| Formula | Case | Theory | Remark | Initial-state ΔBE(O 1s) vs. the O mean in the defect-free film [eV] | O 1s binding energy shift in the initial-state approximation, relative to the same atom without the defect [eV] |
|---|---|---|---|---|---|
| InGaZnO4 in the amorphous state | O atom (bonded to 3 In and 1 Ga; to 2 In and 1 Ga without the defect; 2.62 Å from the defect) at an O vacancy holding two H (charge +2; as one H on metal and a hydroxyl; the missing O was bonded to 3 In and 1 Zn; nearest metals In at 2.0 Å, In at 2.3 Å, In at 2.4 Å, Zn at 2.4 Å and Zn at 3.0 Å) | r²SCAN | not checked against measurements; a learned potential made the glass; without the cell's charged background, about 0.2 eV higher per unit of positive charge; with the core hole its sign may differ | 0.44 | 0.62 |